Simulation summary

Calculations on Se4O7 (P21) with r2SCAN+rVV10 yield a net magnetization of 0.00 μ_B/atom.